Calculated properties

Si(111):H (one H per top Si atom) after exchange of 5.2 H per nm² for Br, one impact of a neutral 25 eV Ar atom, straight down the normal, aimed 0.73 Å off the Br atom sitting 2.2 Å above the top and 0.72 Å off the Si atom at the top, slab at 0 K, depth measured downward from the host's highest atom, negative above
functional: r2SCAN molecular dynamics
remark: one trajectory, not a mean
projectile depth in the 1.2 fs snapshot: -5.98 angstrom
projectile depth in the 7.1 fs snapshot: -5.33 angstrom
projectile depth in the 13 fs snapshot: -4.69 angstrom
projectile depth in the 19 fs snapshot: -4.06 angstrom
projectile depth in the 26.9 fs snapshot: -3.45 angstrom
projectile depth in the 28.5 fs snapshot: -3.38 angstrom

aqueous species Cr(C₆H₆O₇)(H₂O)₄⁺, octahedral, quartet, ligand bound by 1 alcohol O and 1 carboxyl O, protonated at carboxyl O ×2; ligand, in any protonation state: citrate
functional: B3LYP-D4/C-PCM with no outer waters
bond length from Cr to the ligand's alcohol O: 1.868 angstrom
length of the bond between Cr and the carboxyl O of the ligand: 1.939 angstrom
shortest Cr–Ow bond distance: 2.029 angstrom
Cr–H2O bond length (max): 2.081 angstrom

monoclinic hafnium(IV) oxide, (N_O–N_O) defect complex, at O sites with 3 Hf neighbors (average 2.08 Å) and 3 Hf neighbors (average 2.08 Å), spin moment 1 μB in the +1 charge state and 0 μB in the 0 charge state
functional: DD-r2SCAN
remark: it has rearranged away from the named sites; one charge is never the lowest (negative U); the host also self-traps holes; from an extrapolated curve; such barriers missed their lab check, and real ones can be far lower
hole capture barrier Eb (classical, CCD, initial charge state q = 0): 0.65 eV

amorphous Ga-Zn oxide (Ga:Zn = 1:1), Ga atom (bonded to 4 O at 1.86 to 1.90 Å), defect-free, quenched sample 8
functional: LAK on r2SCAN geometries
remark: such values missed their lab check; a learned potential made the glass
C_Q(⁷¹Ga): 13.6 MHz

aqueous conversion of [Co(H3SiO4)2(H2O)4]⁺ (octahedral, singlet, ligand bound by 2 O, protonated at O ×6) to [Co(H3SiO4)2(H2O)4]⁺ (octahedral, quintet, ligand bound by 2 O, protonated at O ×6), ligand, in any protonation state: silicate
functional: ωB97M-V/SMD//B3LYP-D4 with 12 explicit outer waters and a learned potential's vibrations
remark: not checked against measurements; unsure by about 10 kJ/mol
ΔG° at 25 °C: 21.0 kJ mol⁻¹

amorphous Ga-Zn-O with Ga:Zn = 2:1, Ga atom (bonded to 4 O; 3.23 Å from the defect) at an O vacancy holding one H (charge +1; as H on metal; the missing O was bonded to 3 Ga; nearest metals Ga at 1.6 Å, Ga at 2.7 Å, Ga at 3.2 Å, Ga at 3.4 Å and Zn at 3.4 Å)
functional: r2SCAN
remark: such values missed their lab check; a learned potential made the glass
C_Q(⁷¹Ga): -30.5 MHz
EFG tensor asymmetry: 0.35

c-boron nitride, (Be_B–v_N) defect complex, charge +1, spin 1/2, about C3v symmetry, nucleus: B with 4 N at 1.55 to 1.57 Å, 2.57 Å from the atom with the most spin, mean of 3 alike, the lower in isotropic coupling's size of 2 such
functional: DD-PBE0 on HSE06 geometries
isotropic hyperfine parameter a for ¹¹B: 2.58 MHz
axial part b of the boron-11 hyperfine tensor (where A∥ = a + 2b): 0.73 MHz
∫(ρ↑ − ρ↓) dV over the atom's Voronoi cell: 0.003 electrons

low-density amorphous InGaZnO₄ (5.53 g/cm³), In atom (bonded to 4 O; to 6 O without the defect; 2.31 Å from the defect) at an O vacancy with one H 3.2 Å away (charge -1; as H on metal; the missing O was bonded to 3 In and 1 Ga; the metals nearest to the vacant site are Zn at 1.4 Å, In at 1.8 Å, In at 2.3 Å, Ga at 3.0 Å and Ga at 3.5 Å)
functional: LAK on r2SCAN geometries
remark: such values missed their lab check, which had only other elements; a learned potential made the glass; metals trap two of the electrons, and in HSE06 such forms are almost never as stable as charge +1; includes a lasting rearrangement of the glass
QCC C_Q for In-115: -173 MHz

pristine Ru(0001) slab, band of the skeletal bend at Ru bonded to C and 9 Ru (mixed with the skeletal bend at CH2 bonded to C and three Ru; antisymmetric Ru-C stretch of CH2 bonded to C and three Ru; one mode per cell) at the reacting site before the step ZnEt* → Zn* + Et* (earlier: ZnEt2 dissociates at its bond to Et), 1.0 nm² per periodic cell
functional: r2SCAN+rVV10
share of the assigned vibration in the band: 38 %

wurtzite ZnO with Na on 16.7% of the cation sites and B on 16.7% of the cation sites, stress-free, one quasi-random Zn32Na8B8O48 cell, single domain
functional: HSE06
remark: not checked against measurements
piezoelectric stress coefficient e33: 1.15 C/m2
piezoelectric stress coefficient e31: -0.17 C/m2
piezoelectric stress coefficient e15: -0.27 C/m2
e31,f: -0.63 C/m2

entrance-channel complex of the gas-phase Sn(CH₃)Cl₃ + Al(CH₃)₃ → Sn(CH₃)₂Cl₂ + Al(CH₃)₂Cl exchange reaction, multiplicity = 1
functional: PW6B95-D3(BJ)//ωB97X-D3(BJ)
remark: not checked against measurements
298 K enthalpy referenced to the isolated reactants: -36.0 kJ mol⁻¹

monoclinic zirconium(IV) oxide (space group P2₁/c, no. 14), point defect Pt_Zr, charge +2, spin 1, about C1 symmetry, nucleus: Zr with 7 O at 2.05 to 2.28 Å, 3.72 Å from the atom with the most spin
functional: PBEsol on HSE06 geometries
remark: not checked against measurements; a lower, rearranged state exists
CQ(⁹¹Zr): -19.1 MHz

MoP (space group P-6m2), free-standing 1.21 nm diameter [2-1-10] nanowire, 26 atoms per repeat, as Mo13P13, 300 K, current along the wire
functional: RPBE on rescaled r2SCAN geometries
remark: not checked against measurements; functionals differ widely on its moments
σ/σ_bulk in the constant relaxation time approximation with τ = τ_bulk: 0.246
percentage of ballistic conductance carried by majority-spin electrons: 46 %

zinc-blende AlAs (space group F-43m), O on As's site next to Si on Al's site, in its lowest form at each charge
functional: DD-r2SCAN
remark: not checked against measurements
defect relaxation volume in charge state +1 at EF = E_VBM: -23.7 Å3
relaxation volume for q = +1, EF at the CBM: -26.6 Å3
strain derivative of the defect formation energy, dE_f/dε, for biaxial tension in the (001) plane, q = +1, EF at the VBM: 121 meV/%
rate of change of the formation energy with uniaxial-stress tensile strain along [110], q = +1, Fermi energy at the valence band edge, lowest value over orientations: -2 meV/%
strain coefficient of the formation energy (tension positive) for uniaxial loading along [110] with free lateral relaxation, most positive over orientations, charge +1, Fermi level at EV: 121 meV/%

O on N's site with added H near the interface of Si3N4 on the polar faces of GaN, d = 3.9 Å into GaN, interface 1: Ga-polar GaN(0001)/Si₃N₄
functional: HISS
remark: one site in one model; not checked against measurements
hydrogen binding energy referenced to the free atom (Fermi energy at the GaN valence-band maximum, positive if favourable): 3.26 eV
energy cost of removing the bound H as a free atom with EF at mid-gap of GaN: 1.23 eV
H binding energy relative to the gas-phase atom (positive when bound, electron chemical potential at the GaN CBM): 2.29 eV

InGaZnO₄ (space group R3m) doped with 1.4×10²¹ cm⁻³ Y on 11.1% of the Ga sites, Ga and Zn ordered into separate layers, periodic impurities in the neutral charge state, lattice vectors from r2SCAN before doping, SOC off
functional: HSE06 on r2SCAN geometries
remark: not checked against measurements
free-carrier-to-dopant ratio n_free/N_dop (carriers in host bands): 0.00
calculated Eg (undoped host): 2.995 eV
calculated energy gap between the highest occupied and lowest unoccupied bands of the doped cell on the k-point mesh: 3.099 eV

otherwise hydrogen-covered AlN(0001) surface, reaction InCH3(g) + NH2* → NH(InH(CH3))* (insertion in a surface bond) at a surface Al atom, θ(H) = 3/4, H adsorbed on a neighbouring Al atom, in-plane cell area 1.00 nm²
functional: rev-vdW-DF2//r2SCAN+rVV10
remark: not checked against measurements; a higher saddle may lie on the way; a lower path may exist; the path was followed in a higher electronic state; the surface rearranged as it relaxed
activation barrier relative to the adsorbed state: 2.84 eV
transition state energy with respect to the isolated reactants: 0.63 eV
Ea,rev: 1.73 eV

W (wolfram) (space group Pm3̄n, no. 223), point defect Pᵢ, P at its preferred site, with 5 W in its coordination shell
functional: r2SCAN
lowest of the three local vibrational mode energies of P (host atoms fixed): 54 meV
P LVM energy (middle of 3 modes, fixed host): 54 meV
vibrational quantum hν of P in a rigid host (stiffest of three modes): 64 meV

amorphous In-Zn-O with In:Zn = 1:5, O atom (bonded to 1 In and 3 Zn at 2.02 to 2.23 Å), defect-free quenched configuration #3
functional: LAK on r2SCAN geometries
remark: such values missed their lab check; a learned potential made the glass
oxygen-17 quadrupolar coupling C_Q: 2.56 MHz

α-aluminum(III) oxide, (Mg_Al–N_O) defect complex, charge +1, spin 1/2, about C1 symmetry, nucleus: Mg with 5 O at 1.85 to 2.22 Å and 1 N at 2.15 Å, part of the defect, 2.15 Å from the atom with the most spin
functional: PBEsol on HSE06 geometries
remark: the isotropic part lacks core polarization
²⁵Mg Fermi contact term a_iso: 1.49 MHz
²⁵Mg axial hyperfine parameter b (A∥ = a + 2b): -0.39 MHz

CHCHCHCHCC + O → CCHCHCHCC + OH reaction with all species adsorbed on Rh(100)
functional: rev-vdW-DF2
remark: not checked against measurements
reaction energy with each species adsorbed separately: -0.13 eV

hydroxylated (001) surface of anatase TiO₂ with 4.7 terminal OH groups per nm², Br atom (in Br2HOTi; bonded to Ti; one of 2 alike) of the adsorbed product of the step O-TiBr3* + H2O → O-TiBr2(OH)* + HBr (earlier: TiBr4 binds at O-H and loses Br as HBr), θ = 0.78 nm⁻²
functional: r2SCAN ΔSCF on r2SCAN+rVV10 geometries
remark: its lab check passed, but had no case like this; the real surface's full reconstruction is left out; the product may have lower forms
BE(Br 3d5/2) relative to E_vac of the surface prior to adsorption (single-line experimental calibration): 74.27 eV

Ti impurity at the coincidence-matched Rh(111)/bilayer-graphene heterointerface, one solute atom per 0.81 nm², matched at 13:16 surface cells, rotated by 13.9°, graphene strained by -1.6% and -1.6%
functional: RPBE+D4
remark: not checked against measurements; an idealized interface, with no sites tried inside the graphene; its dispersion energy is unsure; its electronic state is unsure
segregation energy at the preferred site with respect to the substitutional position in bulk Rh (negative = exothermic): -0.50 eV

F-modified Al(100) (3.1 F nm⁻² added to the bare surface), recoil ejection of AlF from the surface, outward-normal kick to the whole AlF group incl. shared ligands, 7 Al-Al and 1 F-Al bonds to the surface, Al 3.82 Å below the highest atom, 1.27 nm² cell, 0 K, single trajectory at 5.907 eV recoil, departing fragment = kicked atoms plus ligands still attached, minus any that broke away
functional: r2SCAN molecular dynamics
magnetic moment within the departing fragment's atomic spheres at 155.12 fs: 0.00 μB
magnetic moment within the departing fragment's atomic spheres at 194.35 fs: 0.00 μB
magnetic moment within the departing fragment's atomic spheres at 249.92 fs: 0.00 μB
magnetic moment within the departing fragment's atomic spheres at 312 fs: 0.00 μB
magnetic moment within the departing fragment's atomic spheres at 347.32 fs: 0.00 μB